First-principles data

α-PbO2-type germania, applied [010]–[100] shear of +1.5% by TM -> E_strain 1.236 meV/atom, shear stress component 2.696 GPa
rhombohedral perovskite potassium niobate, biaxial ε∥ = -0.5%, (10-10) plane by PET-OMat-S (machine-learned potential) -> E_strain 0.151 meV/atom, average of the two in-plane principal stresses (tension taken as positive) -0.194 GPa
strontium aluminum niobate (I4/m), +2.4% strain applied along the [110] axis by DFT-PBEsol -> E_strain 4.778 meV/atom, σ (uniaxial, tension positive) 5.303 GPa
B1 cesium fluoride, biaxial ε∥ = +0.75%, (001) plane by DFT-PBEsol -> E_strain 0.443 meV/atom, average of the two in-plane principal stresses (tension taken as positive) 0.382 GPa
TiSiC2 (R3m), +1% strain along [0001], no Poisson relaxation by WC -> E_strain 1.322 meV/atom, σ (uniaxial, tension positive) 3.663 GPa
SnGeO4 (I-4m2), -0.8% biaxial strain in the (001) plane by rigid-ion Morse (force field) -> E_strain 1.671 meV/atom, average of the two in-plane principal stresses (tension taken as positive) -2.878 GPa
Ga4AlP3As2 (R3m), biaxial ε∥ = +3%, (10-10) plane by GFN1-xTB (tight binding) -> E_strain 15.23 meV/atom, average of the two in-plane principal stresses (tension taken as positive) 3.437 GPa
BaAg2TiF8 (P2/m), +1.5% biaxial strain in (100), no Poisson relaxation by PBEsol+U -> E_strain 2.641 meV/atom, average of the two in-plane principal stresses (tension taken as positive) 1.755 GPa